DFT results

Q: What does DFT (r2SCAN) give for LiSiON (space group No. 156)?
A: The crystallographic density Dx is 2.85 g/cc, the energy relative to the most stable decomposition products is 102 meV atom⁻¹ and the atomization energy per atom is 5.41 eV atom⁻¹.

Task: estimate the DFT (r2SCAN) result for LiTlSb2 (space group No. 123).
Answer: crystallographic density Dx 7.35 g/cc, energy relative to the most stable decomposition products 73 meV atom⁻¹, atomization energy per atom 2.38 eV atom⁻¹ and total density of states (TDOS) at EF 0.30 per eV per atom

Q: What does r2SCAN+rVV10 give for ordered CsBr0.5Cl2.5 (space group No. 26)?
A: The crystallographic density Dx is 3.25 g/cc, the energy relative to the most stable decomposition products is 6 meV atom⁻¹ and the atomization energy per atom is 2.53 eV atom⁻¹.

Q: What does DFT (r2SCAN) give for Sc2WAlC2 (space group No. 194)?
A: The crystallographic density Dx is 6.29 g/cc, the energy relative to the most stable decomposition products is 36 meV atom⁻¹, the atomization energy per atom is 6.32 eV atom⁻¹ and the total density of states (TDOS) at EF is 0.30 per eV per atom.

Task: estimate the DFT (r2SCAN) result for Ti2CuBe2 (space group No. 127).
Answer: crystallographic density Dx 4.75 g/cc, atomization energy per atom 4.33 eV atom⁻¹ and total density of states (TDOS) at EF 0.572 per eV per atom

Q: What does r2SCAN+rVV10 give for PbCdO3 (space group No. 221)?
A: The crystallographic density Dx is 8.49 g/cc, the energy relative to the most stable decomposition products is 521 meV atom⁻¹, the atomization energy per atom is 3.25 eV atom⁻¹ and the total density of states (TDOS) at EF is 0.07 per eV per atom.

Task: estimate the DFT (r2SCAN) result for NaW2O6F (space group No. 9).
Answer: crystallographic density Dx 6.18 g/cc, energy relative to the most stable decomposition products 131 meV atom⁻¹ and atomization energy per atom 5.81 eV atom⁻¹

In the lab, AgI (iodyrite, P63mc) shows a density of 5.7 g/cm³. In the lab, AgI (phase not stated) shows a cohesive energy of 109 kcal/mol, or 2.36 eV per atom (four-coordinate structure).
Task: estimate the r2SCAN+rVV10 result for AgI (space group P-6m2).
Answer: crystallographic density Dx 6.75 g/cc, energy relative to the most stable decomposition products 135 meV atom⁻¹ and atomization energy per atom 2.44 eV atom⁻¹